DFT results

* Eu2CN2Cl2 (C2/m, monoclinic), (100) surface plane, slab thickness = 4.7 Å: DFT (PBEsol) net magnetization 2.00 Bohr magnetons per atom
* TmCo2Ge2 (I4/mmm, tetragonal), (100) surface plane, slab thickness = 3.9 Å: DFT (PBEsol) net magnetization 0.48 Bohr magnetons per atom
* CsCl-type TmCd (Pm-3m): PBEsol+SOC net magnetization 0.57 Bohr magnetons per atom
* TaCo2 (Cmcm): DFT (PBEsol) net magnetization 0.00 Bohr magnetons per atom
* Na2UO3 (C2/m, monoclinic), (010) surface plane, slab thickness = 5.1 Å: HSE06 hybrid DFT net magnetization 0.33 Bohr magnetons per atom
* Co2B (I4/mcm, tetragonal): vdW-DF net magnetization 0.63 Bohr magnetons per atom [measured: saturation moment per atom = 0.507 μB (Al2Cu type, bulk magnetic measurements)]
* Zr5RuFe4 (P4/mmm, tetragonal), (101) surface plane, slab thickness = 9.3 Å: DFT (PBEsol) net magnetization 0.38 Bohr magnetons per atom
* Ti3VTe8 (R-3m, rhombohedral), sheet, layer count 2: r2SCAN+D3(BJ) net magnetization 0.14 Bohr magnetons per atom
* Mn (Pm-3n, cubic), (111) surface plane, slab thickness = 5.4 Å: DFT (PBEsol) (remark: doubtful) net magnetization 0.95 Bohr magnetons per atom
* WTi3O8 (Immm, orthorhombic): DFT-LDA net magnetization 0.00 Bohr magnetons per atom
* Ti5MnRh4 (P4/mmm, tetragonal), (110) surface plane, slab thickness = 6.3 Å: r2SCAN meta-GGA (remark: doubtful) net magnetization 0.22 Bohr magnetons per atom
* Ti6Zn7 (R-3m, rhombohedral): DFT (PBEsol) net magnetization 0.22 Bohr magnetons per atom